IrOsSbTeSeS (space group Pc), (001) surface / r²SCAN (remark: may be polar) / surface formation energy: 1.13 J/m²
Chevrel-phase Mo₃Te₄ / r²SCAN / bulk elastic modulus: 36 GPa